First-principles data

Compound, Space group, Theory, Result
Y6GeC2Se3, "C2/m, #12", DFT (r2SCAN), absorptive part of the interband relative permittivity at 3 eV 6.2; absorptive part of the interband relative permittivity at 5 eV 7.3
BaLa3Ru, "C2/m, #12", DFT (r2SCAN), perceptual lightness L* 77; a* value 2; yellowness (b*) 1; C* 2
Ca2Ag3Zn, "Fmmm, #69", DFT (r2SCAN), "unscreened Drude ħω_p 5.63 eV; minimum principal-axis bare plasma energy ħω_p,min 5.13 eV; lowest-energy plasmon 3.98 eV; energy width of the transparent range above the plasmon 0.00 eV; quasi-static Q_LSPR (−ε_1/ε_2) at 633 nm 1.2; fraction of incident sunlight absorbed by an opaque specimen 25 %"
tin(II) sulfide, "P3m1, #156", r²SCAN+rVV10, average Sn Bader charge 0.95 e; average S Bader charge -0.95 e
PtInF7, "P21/c, #14", DFT (r2SCAN), r²SCAN bandgap excluding SOC 2.23 eV
K3Tl2RhO6, "C2/m, #12", DFT (r2SCAN), principal component of the electric field gradient at the thallium site 19.5 ×10²¹ V/m²; Tl quadrupolar asymmetry parameter η_Q 0.01; principal component of the electric field gradient at the rhodium site -1.59 ×10²¹ V/m²; Rh quadrupolar asymmetry parameter η_Q 0.02
TiRh2Sn2, "Pmmn, #59", DFT (r2SCAN), ΔH_f -0.63 eV/atom
CrCo2Rh, "I-4m2, #119", DFT (r2SCAN), reflectance trough wavelength 460 nm; reflectance at the dip 59 %